Computed values

orthorhombic SrZnAl$_{2}$S$_{5}$ (space group Pna2$_{1}$) by r2SCAN => formation enthalpy -1.44 eV/atom
Ca2MgP2 (space group Cmc21) by r2SCAN => formation enthalpy -1.25 eV/atom
needle-like strontium hafnium selenide by r2SCAN+rVV10 => formation enthalpy -1.86 eV/atom
LaCuO3 (space group C2/m) by r2SCAN+U => formation enthalpy -2.29 eV/atom
monoclinic ZnAl$_{2}$Si$_{2}$ (space group P2/c) by r2SCAN => formation enthalpy 0.04 eV/atom
triclinic ErH2(BH4) (space group P-1) by r2SCAN+rVV10 => formation enthalpy -0.42 eV/atom
rhombohedral BaSn$_{3}$ (space group R$\bar{3}$m), without spin polarization by r2SCAN => formation enthalpy -0.49 eV/atom [lab value: BaSn3 (P63/mmc): formation enthalpy = -189 kJ/mol, or -0.49 eV/atom (relative to gray tin)]
monoclinic Bi$_{2}$ZnFe$_{2}$O$_{7}$ (space group P2$_{1}$) by r2SCAN+rVV10 => formation enthalpy -1.47 eV/atom
tetragonal CaMn$_{2}$Ge$_{2}$H (space group P4/mmm) by r2SCAN => formation enthalpy -0.44 eV/atom
triclinic W$_{2}$MoO$_{7}$ (space group P$\bar{1}$) by r2SCAN+U+rVV10 => formation enthalpy -2.12 eV/atom
rhombohedral Ti$_{2}$NiB$_{3}$ (space group R$\bar{3}$m) by r2SCAN => formation enthalpy -0.79 eV/atom
CuZn9O10 (space group P1) by r2SCAN+U+rVV10 => formation enthalpy -1.57 eV/atom
orthorhombic HfTa$_{2}$O$_{7}$ (space group Pnma) by r2SCAN+rVV10 => formation enthalpy -3.30 eV/atom
Ga2TiO4Se (space group P21/c) by r2SCAN+U+rVV10 => formation enthalpy -2.24 eV/atom
trigonal Ge$_{2}$TaSe$_{4}$ (space group P3) by r2SCAN+rVV10 => formation enthalpy -0.51 eV/atom
triclinic BiGeRuO$_{7}$ (space group P1) by r2SCAN+rVV10 => formation enthalpy -1.31 eV/atom
Sr2LaScO5 (space group C2) by r2SCAN => formation enthalpy -3.40 eV/atom
tetragonal YMn2Ga2 (space group I4/mmm) by r2SCAN => formation enthalpy -0.49 eV/atom
trigonal GaTiAsO$_{6}$ (space group P$\bar{3}$1c) by r2SCAN+rVV10 => formation enthalpy -2.11 eV/atom
orthorhombic LaTi$_{7}$O$_{12}$ (space group Pca2$_{1}$) by r2SCAN+U => formation enthalpy -3.17 eV/atom
tetragonal LaTh$_{3}$Fe$_{8}$Ge$_{8}$ (space group P4/mmm) by r2SCAN => formation enthalpy -0.43 eV/atom
W4Si3 (space group I-43d) by r2SCAN => formation enthalpy 0.07 eV/atom
YNi2C2 (space group Pm) by r2SCAN => formation enthalpy -0.32 eV/atom
trigonal MgSn$_{5}$N$_{4}$ (space group P$\bar{3}$m1) by r2SCAN+rVV10 => formation enthalpy -0.16 eV/atom